Calculated properties

PBEsol at r2SCAN's lattice run on silicon, C_{Si}–N_{Si}, charge 0, C3v symmetry, local vibrational mode: the highest of 2, 2-fold degenerate finished: vibrational wavenumber in the harmonic approximation using a cell with 64 sites and a single k point = 765 cm⁻¹
r2SCAN+rVV10 run on Q³ α-cristobalite SiO₂(101) surface (4.9 SiOH nm⁻²), band of the O-H stretch of weakly hydrogen-bonded OH bonded to Si (the higher in wavenumber of 2 such; 2 modes per cell) at the reacting site after the step O-H* + HfBr4 → O-HfBr3* + HBr, cell area 1.6 nm² (remark: such values missed their lab check in r2SCAN+rVV10; the product may have lower forms) finished: intensity-weighted mean harmonic frequency = 3769 cm⁻¹, harmonic frequency ω of the deuterated analog (D for H) = 2745 cm⁻¹
rev-vdW-DF2 run on β-Si₃N₄(0001) with NH₂ and NH coverages of 6.0 and 6.0 nm⁻², band of the N-H stretch of weakly hydrogen-bonded NH bonded to two Si (2 modes per cell) at the reacting site before the step Mo(CO)6 → Mo(CO)5* + CO, cell area 1.5 nm² (remark: such values missed their lab check in r2SCAN+rVV10) finished: intensity-weighted mean harmonic frequency = 3260 cm⁻¹